Calculated properties

| Compound | Space group | System | Theory | Result |
|---|---|---|---|---|
| S₂Sc₄SeSi | P2/m, monoclinic | - | MS-PBEl | density of states within about 0.2 eV of the Fermi level 0.373 states/eV per atom |
| AlY₂Zn | Amm2, orthorhombic | - | DFT (r2SCAN) | density of states within about 0.2 eV of the Fermi level 0.900 states/eV per atom; mean Fermi velocity 2.847 10⁵ m/s; Drude plasma energy (mean over directions) 3.097 eV; resistivity times mean free path, ρλ (mean over directions) 19.17 10⁻¹⁶ Ω m² |
| Al₂Ge₂La | I4/mmm, tetragonal | - | PBEsol+SOC | density of states within about 0.2 eV of the Fermi level 0.423 states/eV per atom |
| La₃OY | Pm3̄m, cubic | 2 GPa | DFT (PBEsol) | density of states within about 0.2 eV of the Fermi level 0.825 states/eV per atom |
| AuB | P-3m1 | - | DFT (r2SCAN) | density of states within about 0.2 eV of the Fermi level 0.335 states/eV per atom; mean Fermi velocity 8.656 10⁵ m/s |
| HgPb₄S₃Se₂ | I4mm, tetragonal | - | r2SCAN+SOC | density of states within about 0.2 eV of the Fermi level 0.058 states/eV per atom |
| MoNi₅ | Cmmm, orthorhombic | 8 GPa | r2SCAN+SOC | density of states within about 0.2 eV of the Fermi level 0.847 states/eV per atom |
| TiTe2 | I4/mmm | - | DFT (LDA) | density of states within about 0.2 eV of the Fermi level 1.415 states/eV per atom; spin polarisation near the Fermi level 82.96 %; largest spin moment on one atom 1.109 μB |
| Ca2ScO3 | Immm | - | HSE12 | density of states within about 0.2 eV of the Fermi level 0.212 states/eV per atom |
| DyNaS₂ | R3̄m, rhombohedral | -1% isotropic strain within the (112̄0) plane | DFT (PBEsol) | density of states within about 0.2 eV of the Fermi level 1.469 states/eV per atom; mean Fermi velocity 0.462 10⁵ m/s; spin polarisation near the Fermi level -100 %; largest spin moment on one atom 4.821 μB; energy relative to the unstrained cell 1.364 meV/atom; mean in-plane stress, positive in tension -1.018 GPa |
| Ag₂InTi | F4̄3m, cubic | - | WC | density of states within about 0.2 eV of the Fermi level 0.665 states/eV per atom; mean Fermi velocity 3.052 10⁵ m/s |
| C₂Cr₂Sr | I4/mmm, tetragonal | +1% isotropic strain within the (001) plane | WC | density of states within about 0.2 eV of the Fermi level 0.957 states/eV per atom; largest spin moment on one atom 0.000 μB |
| BiGaGe₂ | I4̄2d, tetragonal | at the lattice parameters of GaGe₂Sb | DFT (PBEsol) | density of states within about 0.2 eV of the Fermi level 0.099 states/eV per atom |
| YRhPdZn | F-43m | - | WC | density of states within about 0.2 eV of the Fermi level 0.528 states/eV per atom; mean Fermi velocity 4.267 10⁵ m/s |
| Ti6P | P-31m | - | MS0 | density of states within about 0.2 eV of the Fermi level 0.592 states/eV per atom |
| CrB-type ScSi | - | - | DFT (PBEsol) | density of states within about 0.2 eV of the Fermi level 0.523 states/eV per atom; mean Fermi velocity 4.280 10⁵ m/s |